Calculated properties

With DFT-r2SCAN, we obtain for the neutral point defect V(Pt) (site 3 of 3) in Th₃Pt₄ [R3̄] (28-atom host supercell, Th-rich regime) a formation enthalpy of 0.23 eV. With rev-vdW-DF2, we obtain for Bi₃Se₄ [R3̄m] a density of states within about 0.2 eV of the Fermi energy of 0.417 states/eV per atom. With DFT-PBEsol, we obtain for the neutral point defect Pd(Pt) (4-fold site) in Ca₂Pt₃PdSi₄ [C222] (30-atom simulation cell) a density of states within about 0.4 eV of the Fermi energy of 0.425 states/eV per atom. Calculations on the neutral point defect Rh(Sn) in RhSn₄ [C2/m] (30-atom host supercell, Rh-rich regime) with PET-OMat-S (machine-learned potential) (remark: doubtful: the cell, or its vacuum, may be too small for this result) yield a formation enthalpy of 0.00 eV. Calculations on the neutral point defect V(N) in Ti₂PdN [P6₃/mmc] (32-atom supercell, elemental reference states) with DFT-r2SCAN yield a formation enthalpy of 4.29 eV. Calculations on a (100) slab of Pb₃CdS₄ [Imm2] (6.1-Å-thick slab) with r²SCAN+rVV10 yield an ionization energy of 4.94 eV. With DFT (LDA), we obtain for the point defect Sn(Ga) (site 1 of 4) in ordered In₀.₅Ga₀.₅S₀.₁₂₅Se₀.₈₇₅ [Cm] (substituted fraction x = 1/8) a theoretical occupied-unoccupied gap of 0.000 eV. With DFT-HSE06, we obtain for a (110) film of CaLa4Au5 (about 10 Å thick ({110} on the underlying cubic axes), with Y for the outermost Ca) a theoretical energy gap of 0.00 eV.